DFT results

rev-vdW-DF2 gives Ir substituting for one Al atom at a depth of 1.1 Å in Al-terminated Al3Ti(110) a Δz of Ir from the topmost clean-surface atoms (positive outward) of -1.27 Å, an Ir displacement from the ideal lattice site of 0.17 Å, a shortest Ir–Al distance of 2.70 Å, a shortest Ir–Ti distance of 2.72 Å, a net Bader charge of Ir of -2.75 e and a largest shift in a host atom's position of 0.15 Å.

r2SCAN+rVV10//rev-vdW-DF2 predicts that the surface reaction CH3CH2OH_ads → CH3CH2O_ads + H_ads on Ir(111) with 7.8 × 10¹⁴ cm⁻² of preadsorbed Cl (1.03 nm² cell) (remark: not checked against measurements; the layer rearranges into a higher form than its reference, and a lower one may exist; the search may have missed a lower arrangement of the layer) has a reaction energy with each species adsorbed separately of 1.11 eV.